Computed values

HgZnCdSe3 (mercury zinc cadmium selenide) (Cc), under uniaxial strain of +2% in the [010] direction, other dimensions fixed by WC (remark: doubtful: the gap is so narrow that the bands may be crossed or inverted) => computed smallest valence-to-conduction band gap at the same k-point 0.054 eV
AsSCl (P6_3mc) by PET-MAD-S 1.6+D3(BJ) (machine-learned potential) => bulk elastic modulus 28 GPa
ZrWGe (zirconium tungsten germanide) (P-62m) by DFT-PBEsol (remark: doubtful) => bulk resistivity at room temperature 171 μΩ·cm
In2SnS (indium tin sulfide) (I-42d) by r²SCAN+rVV10 (remark: doubtful: so small a gap may close between the k-points) => computed band-gap energy 0.0 eV